Crystal & Space group & Theory & 5d-projected local density of states at the Fermi level per eV per lanthanum atom & 4f-projected local density of states at the Fermi level per eV per lanthanum atom & 5s-projected local density of states at the Fermi level per eV per antimony atom & 5p-projected local density of states at the Fermi level per eV per antimony atom & 3p-projected local density of states at the Fermi level per eV per phosphorus atom \\
\hline
orthorhombic La$_3$SbP & Pnma & r2SCAN+rVV10 & 0.68 & 0.071 & 0.005 & 0.059 & 0.068 \\